Formula; Space group; Functional; Compression modulus [GPa]
MgCdW2O8; P2; PET-OMat-S (machine-learned potential); 124
In2AlN3; P3m1; DFT-PBEsol; 152